First-principles data

Calculations on a monoclinic CuAl(001)/fcc Au(100) junction with r2SCAN+rVV10 yield a work of separation of 3.23 J/m², a shortest distance across of 2.53 Å and a contact potential of -1.15 eV. With r2SCAN+rVV10, we obtain for a rhombohedral NaTmS2(10-14)/orthorhombic LaInO3(100) junction a work of separation of 1.07 J/m², a shortest distance across of 2.13 Å and an interface dipole of 0.355 eV. Calculations on PbZrO3/SrSn0.25Zr0.75O3 grown on PbZrO3(001) with a dielectric-dependent hybrid with spin–orbit coupling yield a hole barrier from the first layer into the second of 1.28 eV, a theoretical first layer's gap of 3.49 eV and a theoretical second layer's gap of 6.14 eV. Calculations on cubic CaS(100) with an orthorhombic SrHfO3(010) overlayer with r2SCAN+rVV10 with HSE06 band edges yield a valence offset (film less substrate) of -1.89 eV and a conduction offset (film less substrate) of 0.456 eV. Calculations on Immm V3B4(001) on F-43m BN(110) with r2SCAN+rVV10 (remark: this method failed a lab check: work of separation) yield a work of separation of 2.49 J/m². With r2SCAN+rVV10, we obtain for a perovskite Ti3AlC(100)/cubic LaAlO3(110) junction (remark: this method failed a lab check: work of separation) a work of separation of 1.74 J/m². Calculations on a monoclinic Nb6C5(021)/antifluorite Ir2P(100) junction with r2SCAN+rVV10 yield a work of separation of 4.38 J/m², a shortest distance across of 2.03 Å and a contact potential of -1.78 eV. Calculations on monolayer PdSe2 on Ga(010) with r2SCAN+rVV10 (remark: the sheet didn't stay whole) yield a unrelaxed work of separation of 2.21 J/m², a spacing of 1.91 Å, a work function of the contact of 4.80 eV and a change of vacuum level on adding the sheet of 0.291 eV.